At the HSE06 on r2SCAN geometries level, the Shockley partial of 90° character in ZnS (space group F-43m) (Burgers vector 1/6⟨112⟩, line along ⟨110⟩, glide plane (111), lowest core structure found, dipole array with cores 18 Å apart) (remark: this method missed its lab check) shows a highest occupied level relative to the bulk VBM, over both cores (bulk band gap 3.38 eV) of 1.71 eV and a lowest unoccupied level relative to the bulk VBM (over both cores, bulk band gap 3.38 eV) of 2.75 eV.
At the r2SCAN level, the Shockley partial of 90° character in C (space group Fd-3m) (Burgers vector 1/6⟨112⟩, line along ⟨110⟩, glide plane (111), core structure: glide set, with the double-period reconstruction, dipole array with cores 12 Å apart) (remark: the same calculation in HSE06 missed its lab check) shows an energy of the highest occupied state above the bulk valence band maximum, for a bulk band gap of 4.38 eV of 0.01 eV and a lowest unoccupied level relative to the bulk VBM (bulk band gap 4.38 eV) of 3.88 eV.